Calculated properties

- Cd6Mg2Se5Te3 [P3m1]: PET-OMAD-S (machine-learned potential) lowest Γ-point phonon frequency excluding acoustic modes (imaginary reported as negative) 15.89 cm⁻¹
- Ca₂CoWO₆ [Fm3̄m]: PET-OMat-S (machine-learned potential) lowest Γ-point phonon frequency excluding acoustic modes (imaginary reported as negative) -210.5 cm⁻¹
- Ir2GeB2 [I4/mmm]: PET-OMAD-S (machine-learned potential) lowest Γ-point phonon frequency excluding acoustic modes (imaginary reported as negative) 114.9 cm⁻¹
- Co$_{3}$Pt$_{4}$Cu [#123]: EAM (force field) lowest Γ-point phonon frequency excluding acoustic modes (imaginary reported as negative) 51.12 cm⁻¹
- C14H24Pb2 [C2/m]: PET-OMAD-S+D3(BJ) (machine-learned potential) lowest Γ-point phonon frequency excluding acoustic modes (imaginary reported as negative) -30.31 cm⁻¹
- HfV$_{3}$Pb$_{2}$C$_{2}$ [#156]: PET-OMAD-S (machine-learned potential) lowest Γ-point phonon frequency excluding acoustic modes (imaginary reported as negative) 45.06 cm⁻¹
- Cd2Sn2STe3 [P4mm]: PET-OMat-S (machine-learned potential) lowest Γ-point phonon frequency excluding acoustic modes (imaginary reported as negative) -72.15 cm⁻¹
- NbMo$_{2}$Pt$_{2}$Al$_{6}$ [#8]: PET-OMat-S (machine-learned potential) lowest Γ-point phonon frequency excluding acoustic modes (imaginary reported as negative) 61.71 cm⁻¹